{"compound": "Be4CsP3", "space_group": "#123", "method": "mBEEF", "hole effective mass (harmonic mean over directions) [m_0]": 0.358}
{"compound": "tetragonal O3SnSr", "space_group": "#140", "system": "+3% biaxial strain in the (001) plane, other dimensions held", "method": "r2SCAN meta-GGA", "remark": "doubtful", "hole effective mass (harmonic mean over directions) [m_0]": 1.724}
{"compound": "PbSb2O6", "space_group": "P-31m", "method": "DFT-LDA", "hole effective mass (harmonic mean over directions) [m_0]": 0.674}
{"compound": "MgO3Sn2", "space_group": "#31", "system": "+2% biaxial strain in the (001) plane", "method": "DFT (PBEsol)", "hole effective mass (harmonic mean over directions) [m_0]": 0.545, "median energy of optical transitions [eV]": 3.561, "strain energy [meV/atom]": 2.214, "⟨σ∥⟩ (tension positive) [GPa]": 1.020}
{"compound": "Sn2SiGeO8", "space_group": "I-4m2", "method": "EV93", "hole effective mass (harmonic mean over directions) [m_0]": 2.878}
{"compound": "CaTiF6", "space_group": "Fm-3m", "method": "DFT (PBEsol)", "remark": "doubtful", "hole effective mass (harmonic mean over directions) [m_0]": 4.542}
{"compound": "BaHf2O7Zr", "space_group": "#5", "method": "DFT (PBEsol)", "hole effective mass (harmonic mean over directions) [m_0]": 2.105, "shear modulus (VRH average) [GPa]": 67.80, "VRH-averaged elastic modulus E [GPa]": 177.3, "Poisson's ratio (Voigt–Reuss–Hill average)": 0.307, "polycrystalline longitudinal sound velocity [km s⁻¹]": 5.503}
{"compound": "BaCu2S4Ti", "space_group": "#23", "system": "at 3 GPa", "method": "DFT (PBEsol)", "hole effective mass (harmonic mean over directions) [m_0]": 0.269}
{"compound": "CsMg2NaP2", "space_group": "#99", "method": "r2SCAN meta-GGA", "hole effective mass (harmonic mean over directions) [m_0]": 0.744}
{"compound": "GeO4Sr2", "space_group": "#70", "system": "+0.8% uniaxial strain along [100]", "method": "r2SCAN meta-GGA", "remark": "doubtful", "hole effective mass (harmonic mean over directions) [m_0]": 1.907}
{"compound": "Hf3NiPt2Si3", "space_group": "#44", "method": "TASK", "hole effective mass (harmonic mean over directions) [m_0]": 0.511}
{"compound": "keatite (O2Si)", "system": "-4.5% uniaxial strain along [110]", "method": "DFT (PBEsol)", "remark": "doubtful", "hole effective mass (harmonic mean over directions) [m_0]": 2.666}
{"compound": "rocksaline MgMoN2", "system": "+3% biaxial strain in the (0001) plane", "method": "DFT (PBEsol)", "remark": "doubtful: the gap is so narrow that the bands may be inverted", "hole effective mass (harmonic mean over directions) [m_0]": 0.377}
{"compound": "Cu6TaTe8V", "space_group": "#115", "method": "AM05+U", "hole effective mass (harmonic mean over directions) [m_0]": 0.442}
{"compound": "SrZrTi2O7", "space_group": "C2", "system": "on the lattice of CaZrTi2O7", "method": "r2SCAN meta-GGA", "hole effective mass (harmonic mean over directions) [m_0]": 2.099}
{"compound": "CdLi2S2Se2Si", "space_group": "#9", "system": "+1.5% biaxial strain in the (001) plane", "method": "DFT (PBEsol)", "hole effective mass (harmonic mean over directions) [m_0]": 0.783, "strain energy [meV/atom]": 2.252, "⟨σ∥⟩ (tension positive) [GPa]": 1.160}
{"compound": "HfO2", "space_group": "Pmn21", "system": "+3.38% shear strain between [100] and [010]", "method": "TASK", "remark": "doubtful", "hole effective mass (harmonic mean over directions) [m_0]": 3.017}
{"compound": "CaLa2Nb2O9", "space_group": "#139", "method": "rMS-RPBEl", "remark": "doubtful", "hole effective mass (harmonic mean over directions) [m_0]": 2.609}
{"compound": "BrCs2I3Sn", "space_group": "#107", "method": "DFT (PBEsol)", "hole effective mass (harmonic mean over directions) [m_0]": 0.117}
{"compound": "Al6As7B", "space_group": "#160", "method": "DFT (PBEsol)", "hole effective mass (harmonic mean over directions) [m_0]": 0.177}
{"compound": "GaO3Sb", "space_group": "#99", "method": "rev-vdW-DF2", "hole effective mass (harmonic mean over directions) [m_0]": 0.595}
{"compound": "SiCl3", "space_group": "R-3", "method": "rev-vdW-DF2", "hole effective mass (harmonic mean over directions) [m_0]": 2.395}
{"compound": "C6H2F4O2", "space_group": "#14", "system": "+2% biaxial strain in the (010) plane", "method": "GLLB-SC", "remark": "doubtful", "hole effective mass (harmonic mean over directions) [m_0]": 8.726}
{"compound": "KO3Ta", "space_group": "#221", "method": "r2SCAN-L", "remark": "doubtful", "hole effective mass (harmonic mean over directions) [m_0]": 1.557}
{"compound": "Ag2AlBr6Na", "space_group": "#225", "method": "HSE06 hybrid DFT", "remark": "doubtful", "hole effective mass (harmonic mean over directions) [m_0]": 1.190}
{"compound": "Al5P2AsSb2", "space_group": "Cc", "method": "DFT (PBEsol)", "remark": "doubtful: it relaxed to a cell whose proportions differ from the given one's by over 8%", "hole effective mass (harmonic mean over directions) [m_0]": 0.301, "energy difference ΔE with respect to the Imm2 ordered configuration [meV/atom]": -4.170}
{"compound": "AgSe2Y", "space_group": "#12", "system": "on the lattice of YAgS2", "method": "DFT-LDA", "hole effective mass (harmonic mean over directions) [m_0]": 0.308}
{"compound": "CdCsLaSe3", "space_group": "#63", "method": "r2SCAN meta-GGA", "hole effective mass (harmonic mean over directions) [m_0]": 0.729}
{"compound": "Al2GeO7Sn", "space_group": "#8", "method": "DFT (PBEsol)", "hole effective mass (harmonic mean over directions) [m_0]": 2.773}
{"compound": "AlKSe2", "space_group": "#140", "system": "-2.4% biaxial strain in the (001) plane", "method": "r2SCAN meta-GGA", "remark": "doubtful", "hole effective mass (harmonic mean over directions) [m_0]": 0.794}
{"compound": "Al3Ga5S3Se5", "space_group": "#156", "system": "at 6 GPa", "method": "rev-vdW-DF2", "hole effective mass (harmonic mean over directions) [m_0]": 0.362}
{"compound": "ilmenite-type LiNbO3", "space_group": "#148", "system": "+1.5% uniaxial strain along [1-100]", "method": "mBEEF", "remark": "doubtful", "hole effective mass (harmonic mean over directions) [m_0]": 1.873}